Calculations on AgBS2 [I-42d] with PBEsol yield a formation energy of -0.29 eV/atom.
Calculations on NiAu4In [P4/mmm] with PBEsol yield a formation energy of 0.00 eV/atom.
With r2SCAN, we obtain for tetragonal Cs2PbCl3I [I4mm, tetragonal] a formation energy of -1.82 eV/atom.
Calculations on rhombohedral Ca2Pd3Cu [R-3m, rhombohedral] with r2SCAN+SOC yield a formation energy of -0.63 eV/atom.
With PBEsol, we obtain for tetragonal CaMg2Pt2 [I4/mmm, tetragonal] a formation energy of -0.72 eV/atom.
Calculations on rhombohedral TlScTe2 [R3m, rhombohedral] with BLYP yield a formation energy of -0.98 eV/atom.
With BEEF-vdW, we obtain for cubic ZrNi4Sn [F-43m, cubic] a formation energy of -0.37 eV/atom.
When Mn3Si (Fm-3m) is measured, the formation enthalpy is -137 kJ/mol (298 K). Calculations on cubic trimanganese silicide (Mn3Si) [Pm-3n, cubic] with PBEsol yield a formation energy of -0.34 eV/atom.
Calculations on NbTi3C2N2 [I4/mmm] with PBEsol yield a formation energy of -1.35 eV/atom.
Calculations on hexagonal BaPtS [P63/mmc, hexagonal] with LDA (remark: doubtful: it includes the strain energy of another functional's geometry) yield a formation energy of -1.23 eV/atom.
Calculations on rhombohedral Cu2CrBr6 [R-3, rhombohedral] with LDA (remark: doubtful: it includes the strain energy of another functional's geometry) yield a formation energy of -0.69 eV/atom.
With r2SCAN-L, we obtain for trigonal V6N [P-31m, trigonal] a formation energy of -0.31 eV/atom.
With HSE06, we obtain for tetragonal Ti8FeRuPd2 [I4/mmm, tetragonal] a formation energy of -0.39 eV/atom.
Calculations on trigonal MgYAu2Cd2 [P-3m1, trigonal] with r2SCAN+D3(BJ)-ATM+SOC yield a formation energy of -0.54 eV/atom.
Calculations on AuGa [I41/amd] with HSE06 (remark: doubtful: it includes the strain energy of another functional's geometry) yield a formation energy of -0.06 eV/atom.
Calculations on hexagonal ordered YTe0.5S0.5 [P63/mmc, hexagonal] with WC yield a formation energy of -1.85 eV/atom.
With AM05, we obtain for trigonal In4Ga2Sb3As3 [P3m1, trigonal] a formation energy of -0.13 eV/atom.
Calculations on cubic Tl4As3Bi [P-43m, cubic] with PBEsol+D3(BJ) yield a formation energy of 0.25 eV/atom.
With r2SCAN+SOC, we obtain for orthorhombic NbV2C [Cmcm, orthorhombic] a formation energy of -0.45 eV/atom.
With r2SCAN+D3(BJ), we obtain for trigonal WTi2S5Te [P3m1, trigonal] a formation energy of -1.11 eV/atom.
Calculations on PtSe [R3m] with TM yield a formation energy of -0.08 eV/atom.
With r2SCAN, we obtain for MnWB4 [Immm] (remark: doubtful) a formation energy of -0.21 eV/atom.
With SevenNet-0 (machine-learned potential), we obtain for Pd2AuSn [Fm-3m] a formation energy of -0.40 eV/atom.
Calculations on monoclinic ordered As2Te2Se0.5S0.5 [P2/m, monoclinic] with HSE06+D3(BJ) yield a formation energy of -0.06 eV/atom.
With r2SCAN, we obtain for tetragonal ZrPd2Zn [I4/mmm, tetragonal] a formation energy of -0.69 eV/atom.
Calculations on orthorhombic TaW2Mo [Immm, orthorhombic] with r2SCAN+D3(BJ)-ATM+SOC yield a formation energy of -0.12 eV/atom.
With HSE06, we obtain for orthorhombic KCd2InSe2S2 [Fmm2, orthorhombic] (remark: doubtful: it relaxed to a cell whose proportions differ from the given one's by over 8%) a formation energy of -0.82 eV/atom.
Calculations on trigonal CdZn5Se6 [P3m1, trigonal] with PET-MAD-S 1.6 (machine-learned potential) yield a formation energy of -0.84 eV/atom.
Calculations on monoclinic Ca3Pb6BiSb2 [C2/m, monoclinic] with r2SCAN yield a formation energy of -0.44 eV/atom.
With LDA, we obtain for rhombohedral Zr3C [R-3c, rhombohedral] (remark: doubtful: it includes the strain energy of another functional's geometry) a formation energy of -0.39 eV/atom.
Calculations on orthorhombic CuPSe [Pmn21, orthorhombic] with HSE06 yield a formation energy of 0.05 eV/atom.
With HSE06, we obtain for orthorhombic InAuSb2 [Pmm2, orthorhombic] (remark: doubtful: the cells may differ in a second way, such as a distortion that only some of them made, so their differences needn't come from the stated change) a formation energy of 0.03 eV/atom.